Simulation summary

IrO4Ta (space group C2/m) by TPSS => calculated largest Eg near the Fermi energy 1.286 eV, calculated energy separation between the highest filled and lowest empty states 1.286 eV